r2SCAN meta-GGA predicts that Ga₇N₂P₅ in I4̄m2 (+2.25% uniaxial strain along [001]) has a mean transverse strain of -0.662 %.
r2SCAN meta-GGA gives ScInAlN3 in P3m1 (+1.2% uniaxial strain along [0001]) a lattice constant a of 3.382 Å, a lattice constant c of 16.39 Å, a density of 4.681 g/cm³, a mean distance to the nearest neighbour of 2.016 Å, a shortest distance from In to its first shell of neighbours of 2.112 Å and a longest distance from In to its first shell of neighbours of 2.221 Å.
r2SCAN-L gives Hf₆Ga₂C (hafnium gallium carbide) in P4/mmm (remark: doubtful: it includes the strain energy of another functional's geometry) an energy of formation of -0.38 eV/atom.
r2SCAN meta-GGA gives CdZn₆Te₇ (cadmium zinc telluride) in R3m an energy of formation of -0.56 eV/atom.
MACE-MPA-0 (machine-learned potential) gives GdAgOS in P4/nmm an energy of formation of -1.97 eV/atom.
HSE06 hybrid DFT gives Mg₂ZnCdO₄ (magnesium zinc cadmium oxide) in C2/m a calculated band gap of 3.50 eV.
SevenNet-0 (machine-learned potential) predicts that Ti₆Co₄Si₃Ge₃ in Amm2 has a volume of 14.1 Å³/atom.
PET-OMat-S (machine-learned potential) gives Hf₄CoNi₃Ge₄ (hafnium cobalt nickel germanide) in I4̄2m an energy of formation of -0.66 eV/atom.
PBE0 predicts that ScGa₂InN₄ (scandium gallium indium nitride) in Pmm2 has a calculated smallest direct gap of 3.156 eV and a median energy of the optical transitions of 8.055 eV.
DFT (PBEsol) gives Rb₃CrO₈ (rubidium chromium oxide) in I4̄2m a mean electron mass of 3.39 m_e.
HSE06 hybrid DFT gives Mg2V2O7 in P-1 (+0.5% uniaxial strain along [010]) a longest distance from V to its first shell of neighbours of 1.804 Å and a mean transverse strain of -0.120 %.
BEEF-vdW gives the Pd-Sn-Bi compound Pd₈Sn₂Bi in C2/m a density of states within about 0.4 eV of the Fermi level of 0.449 states/eV per atom.
r2SCAN meta-GGA predicts that the Sr-Pt-Pb compound SrPtPb in P6̄m2 has a density of states within about 0.2 eV of the Fermi level of 0.508 states/eV per atom, a mean Fermi velocity of 6.627 10⁵ m/s and an energy relative to the P213 structure of -8.05 meV/atom.
MACE-MPA-0 (machine-learned potential) gives Ta₇Si (tantalum silicide) in I4/mmm an energy of formation of -0.04 eV/atom.
r2SCAN meta-GGA gives Mn₂B (manganese boride) in I4/mcm (-1.5% biaxial strain in the (001) plane) a density of states within about 0.2 eV of the Fermi level of 0.828 states/eV per atom, an energy relative to the unstrained cell of 7.837 meV/atom and a mean in-plane stress, positive in tension of -9.548 GPa.
DFT (PBEsol) predicts that the Ru-Ti-Al compound RuTi₃Al₄ in P4/mmm has a volume of 15.1 Å³/atom.
DFT (PBEsol) predicts that Zr₆ZnSb₂ (zirconium zinc antimonide) in P6̄2m has an energy of formation of -0.58 eV/atom.
HSE06 hybrid DFT predicts that AgAlS₂ (silver aluminum sulfide) in P3m1 (+3% shear strain between [1-100] and [0001]) has a mean distance to the nearest neighbour of 2.406 Å, a shortest distance from S to its first shell of neighbours of 2.369 Å and a longest distance from S to its first shell of neighbours of 2.719 Å.
SevenNet-l3i5 (machine-learned potential) predicts that the Ta-Mo compound Ta₂Mo₅ in I4/mmm has a volume of 16.5 Å³/atom.
r2SCAN meta-GGA gives the V-Cu-Pd compound V₂Cu₃Pd₃ in Fmmm a volume of 13.7 Å³/atom.
HSE06 hybrid DFT predicts that In₄NAs₃ in Pmm2 (+1.5% biaxial strain in the (001) plane, other dimensions held) has a calculated band gap of 0.00 eV.
r2SCAN meta-GGA predicts that KIBr6 in P-1 (remark: doubtful) has a mean electron mass of 0.95 m_e.
DFT (PBEsol) predicts that Mg₂RuFeO₆ (magnesium ruthenium iron oxide) in R3 (R3 order with 77% unlike pairs) (remark: doubtful) has a volume of 10.1 Å³/atom.
DFT-LDA gives Nb in Fd-3m a bulk modulus of 190 GPa. When Nb (Im-3m) is measured, the bulk modulus is 170.2 GPa (300 K).
rev-vdW-DF2 predicts that Hf₂Sn₃Se₁₀ (hafnium tin selenide) in C2/m has an energy of formation of -0.70 eV/atom.
HSE06 hybrid DFT predicts that Hf3NbC2N2 in R3m has a density of states within about 0.2 eV of the Fermi level of 0.253 states/eV per atom.
optPBE-vdW predicts that Cu2In3Sb2 in C2/m (remark: doubtful: it includes the strain energy of another functional's geometry) has an energy of formation of 0.12 eV/atom.
DFT (PBEsol) predicts that CuMn₂O₄ (copper manganese oxide) in Fd3̄m (spins up-up-down-down) has a density of states within about 0.4 eV of the Fermi level of 0.645 states/eV per atom, a largest spin moment on one atom of 2.474 μB and an energy relative to the parallel start of 97.98 meV per Mn atom.
EAM (force field) predicts that the Pt-Ag compound PtAg in Fd3̄m has a volume of 15.2 Å³/atom.
M06-HF gives Sr₄P₂ClI in R3̄m a calculated band gap of 5.79 eV.
AM05 gives inverse perovskite Sr₃SnO (-1% biaxial strain in the (001) plane) a reflectance at 589 nm of 40.14 %, a refractive index at 589 nm of 3.378, an extinction coefficient at 589 nm of 1.846, a refractive index at 193 nm of 0.827 and an extinction coefficient at 193 nm of 1.244.
WC predicts that the Ti-Co compound Ti₅Co₂ in C2/c (at 15 GPa) has a calculated band gap of 0.00 eV.